Simulation summary

Compound, Symmetry, Method, Calculated band gap [eV]
Hf3NbC4, "Cmmm, orthorhombic", optB88-vdW, 0.0